Q: What does HSE06 give for AlCuNiNb (P63mc)?
A: The electronic density of states near the Fermi level (within about 0.2 eV) is 0.329 states/eV per atom.

Task: estimate the AM05 result for Sc2SeTe (R-3m).
Answer: heat of formation -1.40 eV per atom

Task: estimate the PBEsol result for Sn2PbSe3 (P-3m1).
Answer: elastic stiffness coefficient c44 50.05 GPa, Poisson's ratio from the Hill-averaged bulk and shear moduli 0.259, isotropic aggregate V_P 3.729 km s⁻¹, S-wave velocity of the polycrystalline material 2.128 km s⁻¹ and Debye characteristic temperature from elastic data 234.6 K

Q: What does WC give for Zr2Pt2GaSb (I-42d)?
A: The calculated lowest direct bandgap is 1.030 eV.

Task: estimate the r2SCAN result for Nb2ScYO8 (P2).
Answer: direction-averaged hole mass m_h (harmonic mean) 1.871 m_0 and maximum zone-centre vibrational frequency of the computational cell 814.0 cm⁻¹

Q: What does r2SCAN give for Ta2BaAs2O11 (R-3m) (biaxial ε_∥ = -2.4%, (11-20) plane) (remark: doubtful: two programs disagree under PBEsol)?
A: The shortest O–neighbor distance in the first coordination shell is 1.649 Å.

Q: What does PBEsol give for AuMg3Zn2 (Amm2)?
A: The electronic density of states near the Fermi level (within about 0.4 eV) is 0.249 states/eV per atom.

Q: What does HSE06 give for IrTa (Pnma) (remark: doubtful: it includes the strain energy of another functional's geometry)?
A: The heat of formation is -0.74 eV per atom.

Task: estimate the TM result for ScZrTi2Bi2 (I4mm).
Answer: heat of formation -0.44 eV per atom

Task: estimate the HSE06 result for HgCuZr2 (P4/mmm).
Answer: Debye characteristic temperature from elastic data 227.5 K

Task: estimate the BEEF-vdW result for ordered In0.5Al0.5N (I-42d) (uniaxially strained by -1% along [001]).
Answer: energy relative to the unstrained structure 0.501 meV atom⁻¹ and uniaxial stress (+ tensile, − compressive) -1.164 GPa

Q: What does HSE06 give for AgBa2P (R-3m)?
A: The minimum optical phonon frequency ω_min at the Γ point (imaginary modes negative) is 48.74 cm⁻¹.